{"formula": "GaY6As2", "sg": "P-62m", "case": "(10-10) surface plane, 20.3-Å-thick slab", "xc": "HISS", "remark": "doubtful: it includes the strain energy of another functional's geometry", "surface energy γ [J m⁻²]": 0.61}
{"formula": "Zn3BeSe2S2", "sg": "Cmm2", "xc": "DFT-PBEsol", "ε(0)": 9.2}
{"formula": "ordered ZnS0.6Se0.4", "sg": "Immm", "xc": "MACE-MPA-0 (machine-learned potential)", "formation energy from the elements [eV/atom]": -0.46}
{"formula": "PbSi7C2", "sg": "Cm", "xc": "DFT-r2SCAN", "calculated density [g cm⁻³]": 4.084, "mean distance to the closest neighbouring atom [Å]": 2.123, "average distance d_avg from Pb to the 4 nearest atoms [Å]": 2.424}